First-principles data

K3SbSeS3 (Cmc21); r²SCAN; V/N: 30.1 Å³/atom